{"formula": "Mg3Zn2Cd3S8", "sg": "Pm, monoclinic", "xc": "rSCAN", "orientationally averaged effective hole mass (harmonic average) [m0]": 0.583}
{"formula": "TaNb2C3", "sg": "R32", "case": "+3% uniaxial strain along [0001], other dimensions held", "xc": "PET-MAD-S 1.6 (machine-learned potential)", "strain energy [meV atom⁻¹]": 17.15, "longitudinal stress in uniaxial tension (+) or compression (−) [GPa]": 14.67}